At the DFT (r2SCAN) level, YScAsSe (R3m, #160) shows a λ_dip (reflectance) of 520 nm and a reflectivity at the dip wavelength of 25 %.
According to DFT (r2SCAN), Au2MnGe (Pmma, #51) has a largest magnetic moment from the spin density integrated over an atomic sphere of 4.11 μ_B.
According to DFT (r2SCAN), YMgPd5As2 (P4/mmm) has an ε2 at 0.5 eV excluding the intraband (Drude) term of 36, an ε2 at 0.75 eV excluding the intraband (Drude) term of 31, an ε2 at 1 eV excluding the intraband (Drude) term of 44, an ε2 at 1.25 eV excluding the intraband (Drude) term of 45, an ε2 at 1.5 eV excluding the intraband (Drude) term of 36 and an ε2 at 2 eV excluding the intraband (Drude) term of 17.
According to DFT (r2SCAN), La3Ga4Al2 (C2/m) has an elastic stiffness constant C11 of 134 GPa, an elastic stiffness constant C12 of 36.3 GPa, an elastic stiffness constant C13 of 29.1 GPa, an elastic stiffness constant C22 of 161 GPa, an elastic stiffness constant C23 of 35.9 GPa and an elastic stiffness constant C33 of 145 GPa.
According to DFT (r2SCAN), PrAgAs2 (Pnma, #62) has an abs. cross section per particle volume (small sphere in water, 400–700 nm) of 11 μm²/μm³ and an abs. cross section per particle volume (small sphere in water, 700–1350 nm) of 3.5 μm²/μm³.
According to DFT (r2SCAN), BaRuSbO6 (P312, #149) has a formation enthalpy of -1.84 eV per atom.
According to DFT (r2SCAN), RhPd7Cu4 (P-1, #2) has a site-projected magnetic moment of Rh of 0.69 μ_B.
At the DFT (r2SCAN) level, ZrRuB4 (Pbam, #55) shows a smallest boron–boron separation d_min of 1.69 Å, a shortest Ru–B distance of 2.21 Å and a shortest Zr–B distance of 2.55 Å.